Computed values

The band of the symmetric C-H stretch of CH3 bonded to C (4 modes per cell) at the reacting site after the step O-SiMe3* + [AlMe2(OiPr)]2 → O-Al2Me3(OiPr)2* + SiMe4 (earlier: SiMe3(NMe2) binds at O-H and loses NMe2 as HNMe2) on α-cristobalite SiO2(101) with a single-silanol density of 4.9 nm⁻² (cell covering 1.6 square nanometres) was studied in GGA-PBEsol (remark: such values missed their lab check in r2SCAN+rVV10; the product may have lower forms), where its intensity-weighted band center in the harmonic approximation equals 2947 cm⁻¹.